First-principles data

## Ni₃Cu₃Sn₂ (space group R-3m), under an applied pressure of 16 GPa
MACE-MPA-0 (machine-learned potential) results
volume: 12 Å³/atom